Computed values

An isolated sheet of TaSnS2Se2 was studied in LDA, where its ΔE_f equals -0.61 eV atom⁻¹.

Within PBEsol, Mg2SnGeO6 (space group R3) (remark: doubtful) is found to have a hole conductivity effective mass (directional harmonic mean) of 1.862 m_e.

ordered GaTe0.75Se0.25 (space group P3m1) (+1% axial strain in the [0001] direction) was studied in HSE06@PBE, where its calculated band gap equals 0.97 eV.

An isolated sheet of ordered In0.5Ga0.5S (cell parameters taken from InGaSe2) was studied in LDA (remark: doubtful), where its ionization potential equals 6.40 eV.

Within PBEsol, InGa2Al2N5 (space group Cm) is found to have a lattice constant a of 16.76 Å, a b lattice parameter of 3.204 Å, a cell length c of 4.530 Å, a density ρ of 5.364 g/cm³, a ⟨d_NN⟩ of 1.926 Å and a β angle of the conventional unit cell of 105.7 deg.

39R-SiC (space group R3m) (-3% biaxial strain in the (11-20) plane) was studied in PBEsol, where its strain energy equals 33.20 meV per atom and its half-trace of the in-plane stress tensor (compression negative) equals -17.37 GPa.

Within r2SCAN+SOC, La3Sn4 (space group Cmcm) is found to have a calculated band gap of 0.00 eV.

Within Tersoff (force field), ordered Ge0.75Si0.25 (space group Pmn21) (+0.75% axial strain in the [001] direction) is found to have a strain energy of 0.541 meV per atom and an axial stress under uniaxial loading (tensile positive) of 1.071 GPa.